First-principles data

compound, space group, system, functional, remark, result
homogeneous gas reaction in which SnCl2 and Al(C2H5)3 swap ligands to yield Sn(C2H5)Cl and Al(C2H5)2Cl, -, -, PBE0-D3(BJ)//ωB97X-D3(BJ), not checked against measurements, enthalpy change from reactants to products at 298 K -19.8 kJ/mol
reaction AlH(CH3)2* → Al(CH3)2* + H* on Al-terminated RuAl(100) precovered with 1.9 dmbd per nm², -, "1.61 nm² cell, dmbd: 2,3-dimethylbutadiene", RPBE//rev-vdW-DF2, the program warned about an electronic state, reverse barrier referenced to the products adsorbed separately 0.80 eV
hydroxylated α-cristobalite SiO2(101) with 4.9 single silanols per nm², -, "reaction O-Ni(C5H5)* + NH3 → O-Ni(NH2)* + CpH (co-reactant's ligand exchange; following O-H* + NiCp2 → O-Ni(C5H5)* + CpH; the grafted Ni is bonded to one O of the surface), 1.63 nm² cell", transition-state theory on HSE06-D3(BJ)//r²SCAN+rVV10, r2SCAN+rVV10 missed its lab check on barriers; the products lie above the transition state, "common logarithm of the barrier-crossing frequency per free site, in s⁻¹, from the gas at 1 Torr and 200 °C -9.3; common logarithm of the barrier-crossing frequency per free site, in s⁻¹, from the gas at 1 Torr and 300 °C -7.3; common logarithm of the barrier-crossing frequency per free site, in s⁻¹, from the gas at 1 Torr and 400 °C -5.9; log10(k/s⁻¹) from the adsorbed state at 100 °C -14.0; log10(k/s⁻¹) from the adsorbed state at 200 °C -8.4; log10(k/s⁻¹) from the adsorbed state at 300 °C -4.7"
germanium (100)-(2×1) with a single iodine on each dimer atom, -, "etch step (*Ge)2(*GeI)GeI + I(g) → (*Ge)2GeI2 + *GeI• (I• breaking the Ge-Ge dimer bond), 1.28 nm² cell", rev-vdW-DF2//r²SCAN+rVV10, r2SCAN+rVV10 missed its lab check on barriers; a barrierless path may exist; its electronic state is in doubt; semilocal DFT tends to lower or remove radicals' barriers; the product isn't quite the equation's, reverse activation energy from an intermediate 0.39 eV
isolated Co adatom on Cu(111) covered with 0.25 ML of Cl, -, -, RPBE, not checked against measurements; the added element's arrangement is assumed, E_a for hopping along the fast-diffusion direction 0.217 eV
amorphous In-Ga-O with In:Ga = 1:1, -, "O atom (bonded to 2 In and 1 Ga at 1.86 to 2.16 Å), defect-free, quenched sample 8", HSE06 on r²SCAN geometries, such values missed their lab check; a learned potential made the glass, ¹⁷O quadrupole coupling constant (C_Q) 4.74 MHz
amorphous In-Ga-Zn-O (In:Ga:Zn = 2:1:1), -, "O atom (bonded to 3 In and 1 Zn; 3.29 Å from the defect) at an O vacancy with one H 2.6 Å away (charge -1; as H on metal; the missing O was bonded to 1 In, 1 Ga and 2 Zn; the metals nearest to the vacant site are Ga at 1.6 Å, In at 1.7 Å, Zn at 2.2 Å, Zn at 2.3 Å and Zn at 3.6 Å)", HSE06 on r²SCAN geometries, "such values missed their lab check; a learned potential made the glass; metals trap two of the electrons, and in HSE06 such forms are almost never as stable as charge +1", ¹⁷O quadrupole coupling constant (C_Q) -2.60 MHz
clean m-HfO2(001), -, "surface O atom (bonded to 2 Hf, and to Si of the adsorbate; 0.3 Å above the adsorbate-free surface's top heavy atom) beside reacted Si2Cl6 (split into Cl4Si2 (on O) and 2 × Cl (on Hf)), coverage 0.95 per nm²", r²SCAN on r²SCAN+rVV10 geometries, "the surface is metastable, as it has a lower form; other products may be lower", "ground-state QTAIM charge of O -1.50 e; O Bader charge (core-hole state, incl. hole charge) -0.89 e"
amorphous In-Ga-Zn-O (In:Ga:Zn = 2:1:3), -, "Zn atom (bonded to 5 O; to 4 O without the defect; 2.38 Å from the defect) at interstitial H (charge +1; as a hydroxyl; nearest metals Zn at 2.4 Å, Ga at 2.4 Å, In at 2.4 Å, Zn at 2.6 Å and In at 2.7 Å)", HSE06 on r²SCAN geometries, such values missed their lab check; a learned potential made the glass; includes a lasting rearrangement of the glass, ⁶⁷Zn C_Q 25.5 MHz
gaseous MoO2(NMe2), -, name: (dimethylamido)dioxomolybdenum, G0W0@ωB97X-D3(BJ)//ωB97X-D3(BJ), not checked against measurements, "electron binding energy of occupied level 19, numbered downward from the highest with degenerate levels taken together 28.5 eV"
cubic MgZn3Se4, "P-43m, No. 215", "As substitutional on Zn (AsZn), an ordered alloy", DD-RSH-CAM, a charge may not be stable, highest stable charge state 3 e; lowest stable charge state q -2 e
rutile tin dioxide, "P42/mnm, No. 136", "Zn-Ta pair (ZnSn–TaSn), charge 0, spin 1/2, about Cs symmetry, nucleus: Sn with 6 O at 2.00 to 2.17 Å, 2.17 Å from the atom with the most spin", hybrid DFT (HSE06), the isotropic part lacks core polarization, ¹¹⁹Sn isotropic hyperfine parameter 116 MHz; anisotropic ¹¹⁹Sn hyperfine coupling constant b (A∥ = a + 2b) 6.25 MHz
"SnS-type PbSnS2 monolayer, SnS side up and PbS side down", -, relaxed from a polar start, DFT (r2SCAN), not checked against measurements, cation effective charge over the full polar displacement 4.3 e
amorphous In-Ga-Zn-O (In:Ga:Zn = 10:1:1), -, "O atom (bonded to 3 In and 1 Ga; 3.68 Å from the defect) at interstitial H (charge -1; as a hydroxyl; nearest metals In at 2.5 Å, In at 2.7 Å, In at 2.8 Å, Ga at 2.8 Å and Ga at 2.9 Å)", DFT (r2SCAN), "such values missed their lab check; a learned potential made the glass; it may ionize in a larger cell; metals trap two of the electrons, and in HSE06 such forms are almost never as stable as charge +1", ¹⁷O quadrupole coupling constant (C_Q) 3.10 MHz; electric field gradient asymmetry parameter 0.76
near-interface O vacancy in interface model 2 of GeO2 on Ge(001), -, "1.5 Å into the Ge from interface 1, total charge 0, reaction: Ge-Ge + H2O → Ge-OH + H-Ge", r²SCAN+rVV10 + transition-state theory with a kT/h prefactor, one path at one site in one model; the products have a lower arrangement; not checked against measurements, log10 of the ZPE-corrected reverse rate constant in s⁻¹ at 125 °C 6.0; log10 of the ZPE-corrected reverse rate constant in s⁻¹ at 400 °C 9.1
c-boron nitride, -, Rh substitutional on B (RhB), DD-RSH-CAM, -, "d_min(Rh–N), q = -1 1.90 Å; off-center displacement of Rh (charge state -1) 0.00 Å; d_min(Rh–N), q = -2 1.91 Å; off-center displacement of Rh (charge state -2) 0.09 Å"